SevenNet-0 (machine-learned potential) run on monoclinic GdGaO₃ (gadolinium orthogallate) (#12) finished: bulk modulus B_0 = 137 GPa
EAM (force field) run on tetragonal TaW₂Mo₂ (#139) finished: bulk modulus B_0 = 269 GPa
PBE run on tetragonal LaAsO₄ (lanthanum arsenate) (#141) finished: bulk modulus B_0 = 104 GPa
PET-MAD-S 1.6 (machine-learned potential) run on InGaSb2 (P3m1) finished: bulk modulus B_0 = 44 GPa
PET-MAD-S 1.6 (machine-learned potential) run on tetragonal Cs₂PtClF₅ (#107) finished: bulk modulus B_0 = 15 GPa
MACE-MPA-0 (machine-learned potential) run on In2PSb (P3m1) finished: bulk modulus B_0 = 50 GPa
MACE-MPA-0 (machine-learned potential) run on orthorhombic Ti₄CoAl₇ (#47) (remark: not the ground state) finished: bulk modulus B_0 = 134 GPa
PBE run on Zr3CN2 (I4/mmm) finished: bulk modulus B_0 = 240 GPa